First-principles data

GeSb2Se2Te2 (space group #166), (10-10) in-plane biaxial strain of -1% by r²SCAN → minimum optical phonon frequency ω_min at the Γ point (imaginary modes negative) -63.73 cm-1